DFT (r2SCAN) predicts that PtTl₃Li₃O₈ in No. 166 has a shortest Pt–O bond length of 2.01 angstrom, a shortest Li–O bond length of 2.24 angstrom and a shortest Tl–O bond length of 2.27 angstrom. DFT (r2SCAN) gives Bi₂SnPd₇P₂ in No. 139 a reflectance (λ = 450 nm) of 63 %, a reflectance (λ = 550 nm) of 68 %, a reflectance (λ = 633 nm) of 69 % and a reflectance (λ = 650 nm) of 69 %. DFT (r2SCAN) predicts that TaMg₂LaN₄ in No. 31 has a density-of-states mass of conduction electrons of 0.58 mₑ, an effective density of states in the conduction band at room temperature of 1.1e+19 cm^-3, an energy separation to the next conduction band of 0.42 eV, an effective hole mass of 1.8 mₑ, a m*_DOS,h of 3.2 mₑ and an effective density of states at the valence band edge at room temperature of 1.4e+20 cm^-3. r²SCAN+rVV10 gives K4La3CeTe8 in R-3m a volume magnetization μ_0M of 0.019 T. r²SCAN+U gives VLiF₃ in No. 161 a magnetization M of 0.60 μB per atom. DFT (r2SCAN) predicts that ZnK₃B₅O₁₀ in No. 14 has a 2p-projected electron count per O site in the occupied bands of 5.0 and a band center ε_2p − E_VBM of occupied O states of -2.74 eV. DFT (r2SCAN) gives V₃NbC₂As₂ in No. 156 an ω_p of 4.06 eV, an rms band velocity at the Fermi level of 3.95 ×10⁵ m/s, a ρ_0λ product of 12.4 ×10⁻¹⁶ Ω m², a lowest plasma frequency ω_p of 3.86 eV, a maximum Drude plasma frequency of 4.44 eV and a resistivity scaling figure of merit ρλ for the best axis of 10.7 ×10⁻¹⁶ Ω m². DFT (r2SCAN) predicts that NiScY in No. 11 has a formation energy of -0.28 eV/atom. DFT (r2SCAN) gives PtRb₂ClF₃ in No. 38 a mean atoms-in-molecules (AIM) charge on Rb of 0.90 e, a mean atoms-in-molecules (AIM) charge on Pt of 0.88 e, a mean atoms-in-molecules (AIM) charge on Cl of -0.54 e and a mean atoms-in-molecules (AIM) charge on F of -0.71 e. r²SCAN+rVV10 predicts that TiY₂Te₄ in No. 12 has a density-of-states mass of conduction electrons of 1.7 mₑ, an effective density of states in the conduction band at room temperature of 5.4e+19 cm^-3, a ΔE to next CB (same spin) of 0.13 eV, an effective hole mass of 1.0 mₑ, a m*_DOS,h of 1.1 mₑ and an effective density of states at the valence band edge at room temperature of 2.7e+19 cm^-3. DFT (r2SCAN) predicts that NiV₂Ge in No. 123 has a mean Bader basin volume V_Bader of V of 10.7 Å3, a mean Bader basin volume V_Bader of Ni of 13.5 Å3 and a mean Bader basin volume V_Bader of Ge of 16.3 Å3. DFT (r2SCAN) predicts that thortveitite-type Y₂Si₂O₇ has a 4d-projected electron count per Y site in the occupied bands of 1.1, a band center ε_4d − E_VBM of occupied Y states of -2.67 eV, a 3p-projected electron count per Si site in the occupied bands of 0.9, a band center ε_3p − E_VBM of occupied Si states of -3.86 eV, a 2p-projected electron count per O site in the occupied bands of 5.1 and a band center ε_2p − E_VBM of occupied O states of -2.17 eV. r²SCAN+rVV10 gives BiSrNa₂H in No. 123 a mean atoms-in-molecules (AIM) charge on Na of 0.80 e, a mean atoms-in-molecules (AIM) charge on Sr of 1.35 e, a mean atoms-in-molecules (AIM) charge on Bi of -2.11 e and a mean atoms-in-molecules (AIM) charge on H of -0.84 e. DFT (r2SCAN) predicts that ZnNb in No. 123 has a mean atoms-in-molecules (AIM) charge on Nb of 0.59 e and a mean atoms-in-molecules (AIM) charge on Zn of -0.59 e. DFT (r2SCAN) gives Zr₂HfSc₆ in No. 12 an elastic tensor component C44 of 35.2 GPa, an elastic tensor component C55 of 32.5 GPa, an elastic tensor component C66 of 35.2 GPa, an elastic tensor component C15 of -1.2 GPa, an elastic tensor component C25 of 6.8 GPa and an elastic tensor component C35 of -3.3 GPa. r²SCAN+rVV10 gives Rb2B2S7 in C2/c a hole effective mass at 13 degrees from the crystallographic c direction of 3.1 mₑ, a b-axis hole mass m_h,b of 3.7 mₑ and an effective hole mass along a direction tilted 13° from the normal to the b–c plane of 7.8 mₑ. DFT (r2SCAN) gives Ni3RhS6 in R3 a V/N of 15.4 Å³/atom. DFT (r2SCAN) gives TaPaBaO₆ in No. 163 a formation energy of -3.48 eV/atom. r²SCAN+rVV10 gives C₄H₃KN₂O₂S in No. 13 an energy separation between the two highest valence bands of 0.00 eV. DFT (r2SCAN) predicts that Sn₆ScLa in No. 123 has a calculated energy gap including spin-orbit interaction of 0.00 eV. DFT (r2SCAN) gives Sr2Pd4AuSn3 in P-4m2 a formation energy of -0.69 eV/atom. DFT (r2SCAN) predicts that Al₂Ga₂Zn₅ in No. 74 has a σ_abs/V for a small spherical nanoparticle in water at λ = 400–700 nm of 4.1 μm²/μm³ and a σ_abs/V for a small spherical nanoparticle in water at λ = 700–1350 nm of 1.4 μm²/μm³. r²SCAN+rVV10 gives K3NaNp2S6 in C2/m a conduction-band effective mass of 13.00 mₑ. DFT (r2SCAN) gives Fe₇Zr₂ in No. 12 a Zr magnetic moment of -0.58 Bohr magnetons. r²SCAN+U shifted to the HSE06 gap predicts that O3-CrNaO₂ in No. 166 has a long-wavelength refractive index of 1.94, a high-frequency dielectric constant ε_∞ of 3.76, a RI at 589 nm of 1.98, a Δn(λ → ∞) of 0.150, a Δn(589 nm) of 0.165 and an Abbe no. of 34. DFT (r2SCAN) gives Ga₂Y₂Ca in No. 127 an ω_p of 2.52 eV, an rms band velocity at the Fermi level of 3.28 ×10⁵ m/s, a ρ_0λ product of 26.7 ×10⁻¹⁶ Ω m², a lowest plasma frequency ω_p of 1.63 eV, a maximum Drude plasma frequency of 3.70 eV and a resistivity scaling figure of merit ρλ for the best axis of 13.3 ×10⁻¹⁶ Ω m². DFT (r2SCAN) gives TiTa4Se8 in P63/mmc a mean atoms-in-molecules (AIM) charge on Ti of 1.55 e, a mean atoms-in-molecules (AIM) charge on Ta of 1.48 e and a mean atoms-in-molecules (AIM) charge on Se of -0.93 e. DFT (r2SCAN) predicts that SrNa₄Si₃O₉ in No. 155 has a density-of-states mass of conduction electrons of 0.47 mₑ, an effective density of states in the conduction band at room temperature of 8.1e+18 cm^-3, an energy separation to the next conduction band of 2.96 eV, an effective hole mass of 11 mₑ, a m*_DOS,h of 15 mₑ and an effective density of states at the valence band edge at room temperature of 1.4e+21 cm^-3. DFT (r2SCAN) predicts that GaRuSc in No. 189 has a 3d-projected electron count per Sc site in the occupied bands of 1.8, a barycentre of the filled part of the Sc 3d band referenced to the Fermi energy of -1.93 eV, a 4d-projected electron count per Ru site in the occupied bands of 7.4, a barycentre of the filled part of the Ru 4d band referenced to the Fermi energy of -1.97 eV, a 4s-projected electron count per Ga site in the occupied bands of 1.2 and a barycentre of the filled part of the Ga 4s band referenced to the Fermi energy of -6.85 eV. r²SCAN+rVV10 gives Tl3Sc3HfTe8 in R-3m a mean Bader basin volume V_Bader of Tl of 31.5 Å3, a mean Bader basin volume V_Bader of Sc of 11.9 Å3, a mean Bader basin volume V_Bader of Hf of 15.2 Å3 and a mean Bader basin volume V_Bader of Te of 42.0 Å3. DFT (r2SCAN) predicts that Zn₂Ti₆CN in No. 225 has a mean atoms-in-molecules (AIM) charge on Ti of 1.27 e, a mean atoms-in-molecules (AIM) charge on Zn of -1.57 e, a mean atoms-in-molecules (AIM) charge on C of -2.40 e and a mean atoms-in-molecules (AIM) charge on N of -2.10 e. DFT (r2SCAN) predicts that SnGa₃Rh₄Sr₂ in No. 115 has a 4d-projected electron count per Rh site in the occupied bands of 8.6, a barycentre of the filled part of the Rh 4d band referenced to the Fermi energy of -2.25 eV, a 4s-projected electron count per Ga site in the occupied bands of 1.3, a barycentre of the filled part of the Ga 4s band referenced to the Fermi energy of -6.59 eV, a 4p-projected electron count per Ga site in the occupied bands of 2.2 and a barycentre of the filled part of the Ga 4p band referenced to the Fermi energy of -2.75 eV.